Relaxed structures from a DFT study of these cases:
- a regular Si-Si bond with added H and F near the interface of Si4O5N2 on Si(001)
- a regular Si-Si bond near the interface of Si4O5N2 on Si(001)

They can include metastable forms and reference structures, such as a clean host or a free molecule. Learned potentials proposed many of the starting structures, and made any amorphous part.

A periodic cell (FH7N22O54Si154), relaxed in HSE06:
238
Lattice="11.5491 0 0 0 11.5491 0 -0.5436 -0.5228 28.8671" pbc="T T T"
O 10.912 7.281 0.163
O 3.301 11.318 0.338
O 0.391 11.351 0.321
Si 10.299 11.415 0.514
Si 9.298 3.83 0.582
O 5.151 6.027 0.611
Si 4.94 11.243 0.631
Si 2.199 3.56 0.656
Si 4.572 7.534 0.676
Si 5.189 3.288 0.831
Si 9.471 7.442 0.998
Si 2.272 7.585 1.034
Si 1.844 11.35 1.13
Si 9.563 1.784 1.827
O 5.547 8.071 1.863
Si 5.466 5.236 2.05
Si 1.794 5.521 2.03
Si 9.553 9.574 1.965
Si 5.481 1.456 2.134
Si 1.841 1.828 2.235
Si 9.373 5.514 2.23
Si 5.528 9.663 2.3
Si 1.815 9.424 2.389
Si 7.58 1.719 3.265
Si 11.357 1.859 3.417
Si 7.388 5.604 3.422
Si 11.401 5.557 3.426
Si 7.616 9.653 3.392
Si 3.643 5.561 3.511
Si 11.335 9.456 3.52
Si 3.698 1.724 3.633
Si 3.684 9.57 3.749
Si 7.495 3.649 4.734
Si 7.497 7.611 4.703
Si 7.581 -0.064 4.82
Si 11.355 7.495 4.809
Si 11.361 11.45 4.786
Si 3.696 3.688 4.914
Si 11.378 3.706 4.858
Si 3.694 7.514 4.874
Si 3.64 11.453 5.058
Si 9.407 7.531 6.128
Si 9.475 -0.101 6.194
Si 1.744 3.688 6.234
Si 5.64 3.678 6.21
Si 9.414 3.705 6.156
Si 1.732 7.535 6.184
Si 5.638 7.557 6.179
Si 5.658 11.432 6.223
Si 1.664 -0.109 6.256
Si 5.646 5.63 7.546
Si 9.42 5.633 7.533
Si 1.707 9.476 7.529
Si 5.615 9.481 7.543
Si 9.446 9.476 7.498
Si 1.72 1.789 7.61
Si 5.623 1.78 7.588
Si 9.454 1.805 7.565
Si 1.744 5.632 7.574
Si 3.677 1.767 8.914
Si 7.534 1.784 8.931
Si 3.697 5.642 8.909
Si 7.534 5.634 8.936
Si 11.353 5.641 8.92
Si 3.648 9.5 8.86
Si 7.54 9.48 8.891
Si 11.355 9.49 8.894
Si 11.362 1.793 8.954
Si 3.656 7.604 10.248
Si -0.176 -0.153 10.294
Si 3.661 -0.159 10.263
Si 7.526 -0.153 10.265
Si -0.174 3.711 10.291
Si 3.685 3.692 10.256
Si 7.525 3.702 10.279
Si -0.175 7.596 10.267
Si 7.528 7.576 10.271
Si 5.588 -0.159 11.611
Si 9.436 -0.147 11.636
Si 1.771 3.686 11.632
Si 5.596 3.703 11.627
Si 9.444 3.662 11.622
Si 9.459 7.603 11.617
Si 5.579 7.654 11.601
Si 1.765 -0.157 11.663
Si 1.745 7.582 11.652
Si 9.499 5.628 12.863
Si 5.509 5.704 12.869
Si 5.599 1.746 12.966
Si 1.756 1.772 13.029
Si 9.435 1.75 13.021
Si 1.752 5.615 12.969
Si 9.416 9.512 13.024
Si 1.802 9.491 13.07
Si 5.635 9.54 13.064
Si 7.51 5.785 14.026
Si -0.19 5.487 14.292
Si -0.198 9.493 14.334
Si -0.19 1.718 14.385
Si 7.487 1.73 14.37
Si 3.717 1.828 14.36
Si 3.66 5.718 14.354
Si 3.752 9.534 14.476
Si 7.551 9.632 14.499
Si 7.326 3.872 15.271
Si -0.188 7.476 15.497
Si 7.514 7.548 15.574
Si 3.655 3.772 15.694
Si -0.184 -0.196 15.783
Si 3.744 -0.031 15.786
Si 11.244 3.592 15.784
Si 3.776 7.591 15.853
Si 7.617 -0.01 16.047
Si 9.054 3.86 16.74
Si 5.624 4.445 16.794
Si 9.459 7.089 16.773
H 1.749 1.779 16.929
Si 5.778 6.804 16.947
Si 1.669 7.31 16.88
H 1.937 9.632 16.939
Si 1.74 3.282 16.972
Si 1.782 11.125 17.002
F 1.755 5.734 17.245
Si 5.569 -0.029 17.302
N 9.305 5.426 17.402
Si 9.683 -0.038 17.461
O 8.29 2.755 17.759
O 5.341 10.114 18.182
O 6.038 3.944 18.334
O 1.27 7.945 18.312
N 5.645 1.342 18.435
N 9.751 7.629 18.406
O 9.49 10.224 18.432
O 10.234 1.11 18.53
O 6.305 6.973 18.495
Si 6.897 2.591 18.601
O 2.011 3.584 18.56
Si 9.709 6.005 18.943
Si 1.845 -0.079 19.362
Si 9.394 8.94 19.412
O 11.129 5.449 19.469
Si 4.426 9.936 19.536
N 3.563 -0.108 19.603
O 3.412 8.663 19.566
Si 4.545 1.306 19.806
Si 1.807 8.39 19.757
N 1.044 1.439 19.935
Si 7.154 7.063 19.878
Si 10.865 1.297 20.03
N 7.809 8.668 20.007
O 7.412 2.304 20.097
Si 1.927 2.985 20.058
N 8.493 5.922 20.122
N 1.217 10 20.145
N 3.48 2.482 20.616
O 1.378 7.084 20.707
O 10.385 9.025 20.746
O 7.569 -0.315 20.818
Si 0.455 5.688 20.814
O 5.419 9.703 20.787
O 10.587 -0.02 20.908
O 10.169 2.48 20.9
H 6.152 6.842 20.923
O 1.324 4.269 20.954
Si 7.018 9.735 21.065
Si 7.062 1.175 21.229
Si -0.111 10.197 21.211
N 5.386 1.143 21.345
Si 9.025 5.64 21.729
N 10.76 5.868 22.032
H 2.956 0.444 22.11
Si 3.899 1.565 22.094
O 8.653 4.145 22.214
Si 9.271 2.659 22.262
O 8.008 1.651 22.447
O 8.091 6.676 22.557
O 7.303 9.248 22.595
O 0.484 10.385 22.716
Si 7.22 7.798 23.314
O 5.632 7.417 23.372
O 10.178 2.421 23.569
O 3.96 2.019 23.657
H 1.276 4.749 23.731
Si 10.96 6.16 23.722
O 10.801 7.741 24.085
Si 0.994 10.891 24.195
H 7.078 4.372 24.342
N 0.854 5.454 24.319
O 2.501 -0.065 24.383
O 3.227 8.076 24.351
O 9.642 5.536 24.452
O 0.055 0.554 24.681
Si 4.708 7.501 24.698
Si 3.582 1.026 24.929
N 7.824 7.741 24.918
Si 10.474 1.661 24.96
N 0.881 9.475 25.143
N 7.114 4.945 25.172
Si 8.384 6.084 25.314
O 4.904 0.244 25.434
O 4.611 6.017 25.379
Si 10.908 8.746 25.358
O 9.787 9.901 25.461
O 9.196 0.907 25.606
Si 2.198 8.488 25.556
N 5.374 8.607 25.833
O 10.966 2.783 25.999
Si 1.346 5.538 25.97
Si 7.055 8.822 26.037
N 7.268 10.543 26.038
O 3.045 1.95 26.14
Si 5.742 5.137 26.172
O 1.811 7.063 26.225
Si 8.896 11.006 26.26
O 2.477 4.462 26.392
Si 5.923 -0.096 26.665
O 10.892 7.903 26.73
O 2.96 9.359 26.669
N 5.102 3.67 26.802
N 8.875 6.156 26.938
Si 3.408 3.287 27.017
N 0.004 5.246 27.013
Si 4.454 9.088 27.187
O 6.465 1.287 27.311
Si -0.403 3.612 27.363
O 6.304 6.02 27.424
Si 10.462 6.503 27.428
O 7.455 8.37 27.55
Si 6.074 2.744 27.936
Si 7.634 6.789 27.942
N 5.095 10.525 27.894
O 9.221 11.014 27.852
O 0.72 2.832 28.209
O 4.377 7.887 28.246
O 9.894 3.603 28.35
O 7.436 3.412 28.489
H 1.212 7.298 28.544
N 3.19 2.993 28.732

A periodic cell (FH7N22O54Si154), relaxed in HSE06:
238
Lattice="11.5491 0 0 0 11.5491 0 -0.5436 -0.5228 28.8671" pbc="T T T"
O 10.913 7.28 0.164
O 3.3 11.319 0.339
O 0.391 11.352 0.323
Si 10.299 11.415 0.518
Si 9.299 3.83 0.58
O 5.15 6.029 0.611
Si 4.94 11.243 0.633
Si 2.199 3.562 0.662
Si 4.571 7.536 0.677
Si 5.188 3.289 0.833
Si 9.471 7.442 1
Si 2.271 7.586 1.035
Si 1.844 11.351 1.133
Si 9.564 1.784 1.829
O 5.547 8.072 1.864
Si 1.794 5.524 2.033
Si 9.554 9.573 1.968
Si 5.481 1.457 2.136
Si 5.466 5.238 2.05
Si 1.842 1.829 2.239
Si 9.375 5.513 2.23
Si 5.529 9.663 2.301
Si 1.815 9.425 2.391
Si 7.58 1.72 3.267
Si 11.357 1.861 3.419
Si 7.388 5.605 3.422
Si 11.401 5.559 3.428
Si 7.616 9.653 3.394
Si 3.643 5.565 3.512
Si 11.336 9.456 3.523
Si 3.699 1.726 3.636
Si 3.684 9.572 3.75
Si 7.494 3.65 4.735
Si 7.497 7.611 4.705
Si 7.581 -0.064 4.821
Si 11.354 7.496 4.812
Si 11.362 11.451 4.787
Si 3.696 3.691 4.915
Si 11.378 3.708 4.86
Si 3.693 7.516 4.876
Si 3.64 11.454 5.061
Si 9.406 7.533 6.131
Si 9.475 -0.1 6.194
Si 1.744 3.69 6.235
Si 5.639 3.682 6.21
Si 9.414 3.707 6.157
Si 1.732 7.537 6.186
Si 5.637 7.559 6.18
Si 5.659 11.433 6.226
Si 1.664 -0.108 6.258
Si 5.644 5.633 7.548
Si 9.419 5.634 7.536
Si 1.707 9.478 7.532
Si 5.615 9.482 7.546
Si 9.446 9.477 7.501
Si 1.72 1.791 7.61
Si 5.621 1.783 7.586
Si 9.455 1.806 7.563
Si 1.743 5.634 7.577
Si 3.676 1.767 8.914
Si 7.534 1.791 8.925
Si 3.695 5.642 8.913
Si 7.531 5.639 8.938
Si 11.353 5.641 8.923
Si 3.647 9.5 8.864
Si 7.539 9.485 8.894
Si 11.355 9.489 8.897
Si 11.362 1.793 8.954
Si -0.177 -0.152 10.295
Si 3.659 -0.158 10.266
Si 7.52 -0.141 10.26
Si -0.175 3.709 10.292
Si 3.684 3.69 10.258
Si 7.524 3.706 10.276
Si -0.175 7.595 10.271
Si 3.656 7.604 10.252
Si 7.53 7.581 10.275
Si 5.585 -0.145 11.612
Si 9.428 -0.128 11.626
Si 1.77 3.674 11.633
Si 5.598 3.704 11.625
Si 9.441 3.677 11.621
Si 9.46 7.613 11.623
Si 5.58 7.662 11.604
Si 1.763 -0.163 11.667
Si 1.745 7.572 11.658
Si 9.511 5.637 12.872
Si 5.522 5.705 12.862
Si 1.748 1.762 13.038
Si 5.587 1.756 12.978
Si 9.422 1.767 13.016
Si 1.759 5.599 12.97
Si 9.404 9.537 13.013
Si 1.797 9.482 13.072
Si 5.634 9.554 13.061
Si 7.518 5.785 14.029
Si -0.176 5.459 14.303
Si 3.676 5.672 14.341
Si -0.217 9.477 14.319
Si -0.21 1.697 14.381
Si 7.481 1.73 14.372
Si 3.703 1.786 14.382
Si 3.756 9.491 14.472
Si 7.547 9.636 14.501
Si 7.334 3.871 15.272
Si -0.179 7.46 15.482
Si 7.524 7.548 15.576
Si 3.674 3.739 15.704
Si -0.206 -0.211 15.779
Si 3.73 -0.088 15.799
Si 11.242 3.549 15.798
Si 3.787 7.528 15.829
Si 7.61 -0.009 16.054
H 1.751 9.503 16.559
Si 9.056 3.86 16.746
Si 1.681 8.011 16.747
Si 5.637 4.443 16.794
Si 9.473 7.092 16.773
Si 5.79 6.799 16.949
Si 1.73 0.174 17.005
H 1.702 1.688 16.986
Si 1.724 3.93 17.018
F 1.63 5.534 17.216
Si 5.561 -0.034 17.311
N 9.311 5.428 17.402
Si 9.678 -0.035 17.472
O 8.292 2.753 17.766
O 5.344 10.114 18.199
O 6.042 3.943 18.337
O 1.31 7.867 18.323
N 5.64 1.342 18.438
N 9.756 7.631 18.407
O 9.483 10.225 18.44
O 10.245 1.104 18.544
O 2.03 3.482 18.547
O 6.305 6.973 18.499
Si 6.897 2.588 18.605
Si 9.711 6.007 18.944
Si 1.839 -0.065 19.378
Si 9.392 8.938 19.416
O 11.128 5.443 19.474
N 3.558 -0.108 19.61
O 3.413 8.669 19.582
Si 4.426 9.939 19.552
Si 4.541 1.307 19.811
Si 1.808 8.38 19.754
Si 7.153 7.062 19.882
N 1.033 1.437 20.002
N 7.808 8.666 20.013
Si 10.856 1.293 20.056
O 7.41 2.299 20.101
Si 1.923 2.97 20.075
N 8.495 5.923 20.123
N 1.204 10.002 20.112
N 3.48 2.481 20.626
O 1.367 7.094 20.725
O 10.386 9.016 20.747
O 7.571 -0.315 20.825
Si 0.452 5.694 20.817
O 5.42 9.706 20.802
O 10.571 -0.031 20.923
O 10.151 2.477 20.913
O 1.33 4.278 20.939
H 6.151 6.837 20.926
Si 7.019 9.735 21.073
Si 7.059 1.173 21.235
Si -0.111 10.191 21.203
N 5.383 1.139 21.348
Si 9.022 5.641 21.73
N 10.757 5.862 22.036
H 2.959 0.44 22.118
Si 3.9 1.562 22.101
O 8.639 4.149 22.219
Si 9.255 2.663 22.275
O 7.993 1.653 22.459
O 8.093 6.68 22.558
O 7.307 9.25 22.603
O 0.508 10.372 22.7
Si 7.221 7.8 23.319
O 5.634 7.418 23.375
O 10.164 2.43 23.58
O 3.959 2.018 23.662
H 1.273 4.747 23.732
Si 10.958 6.158 23.725
O 10.797 7.74 24.085
Si 0.996 10.885 24.185
H 7.078 4.37 24.346
N 0.852 5.452 24.32
O 2.5 -0.065 24.387
O 3.228 8.076 24.352
O 9.64 5.535 24.456
O 0.046 0.547 24.655
Si 4.708 7.501 24.7
Si 3.58 1.026 24.934
N 7.824 7.74 24.922
Si 10.475 1.658 24.96
N 0.88 9.473 25.139
N 7.113 4.945 25.175
Si 8.382 6.083 25.318
O 4.904 0.244 25.437
O 4.611 6.018 25.382
Si 10.907 8.745 25.358
O 9.786 9.899 25.463
O 9.201 0.906 25.616
Si 2.197 8.487 25.556
N 5.374 8.608 25.836
O 10.984 2.772 26
Si 1.345 5.537 25.971
Si 7.054 8.822 26.041
N 7.268 10.543 26.041
O 3.044 1.949 26.146
Si 5.741 5.137 26.175
O 1.81 7.062 26.225
Si 8.896 11.004 26.264
O 2.476 4.46 26.394
Si 5.923 -0.096 26.668
O 10.892 7.901 26.73
O 2.958 9.359 26.668
N 5.101 3.67 26.805
N 8.874 6.155 26.941
Si 3.406 3.287 27.021
N 0.002 5.244 27.013
Si 4.452 9.089 27.188
O 6.466 1.287 27.312
Si -0.401 3.608 27.362
O 6.304 6.021 27.426
Si 10.461 6.501 27.429
O 7.454 8.371 27.554
Si 6.073 2.744 27.938
Si 7.633 6.789 27.946
N 5.094 10.526 27.896
O 9.22 11.009 27.856
O 0.718 2.833 28.217
O 4.375 7.889 28.248
O 9.889 3.595 28.34
O 7.433 3.414 28.494
H 1.209 7.3 28.546
N 3.189 2.995 28.735
